DFT results

formula  space group  theory  result
tetragonal SnGa3Ag4Sr2  No. 115  r²SCAN  dNN(Ag–Ga) 2.58 Å; dNN(Ag–Sn) 2.78 Å; dNN(Sr–Ag) 3.44 Å
monoclinic ULaRb2Se4  No. 10  r2SCAN+rVV10  dNN(U–Se) 2.97 Å; dNN(La–Se) 3.02 Å; dNN(Rb–Se) 3.43 Å